First-principles data

r2SCAN+rVV10 gives C10H10N4O2 (C2/c) a C44 of 12.7 GPa, a C55 of 6.6 GPa, a C66 of 6.4 GPa, a C15 of 0.5 GPa, a C25 of 4.0 GPa and a C35 of 6.9 GPa.
r²SCAN predicts that CuSbS2 (No. 9) has a Cu–S nearest-neighbor distance of 2.20 Å and a Sb–S nearest-neighbor distance of 2.46 Å.
r²SCAN gives CuHoSi (No. 194) a shear modulus G of 63.9 GPa, an elastic modulus (E) of 159 GPa, a Poisson ratio (ν) of 0.25, a density ρ of 7.82 g/cm³, a bulk modulus B of 99.6 GPa and an elastic anisotropy (universal index) of 0.68.
r²SCAN gives IrCo2W (No. 40) an average QTAIM charge of W of 0.96 e, an average QTAIM charge of Co of -0.03 e and an average QTAIM charge of Ir of -0.89 e.
r2SCAN+rVV10 shifted to the HSE06 gap gives 12R-PbI2 (R-3m) an absorption threshold for vertical transitions at α = 1 μm⁻¹ of 3.27 eV, a computed offset of the absorption onset above the band gap of 0.33 eV, an absorption threshold for vertical transitions at α = 10 μm⁻¹ of 3.68 eV, a direct optical absorption coefficient α at λ = 589 nm of 0.00 per μm and a η_max of an ideal 0.5 μm thick solar cell (direct transitions only) of 3.0 %.
r²SCAN gives CuTcF7 (C2/c) a formation energy from the elements of -2.13 eV atom⁻¹.
r²SCAN predicts that TaYSi (No. 139) has a largest on-site spin moment (sphere-integrated) of 0.18 μB.
r²SCAN gives In2Hf4BN (No. 164) a CIELAB lightness of 77, a color coordinate a* of -2, a b* coordinate in CIELAB colour space of 4 and a chroma (C*ab) of 4.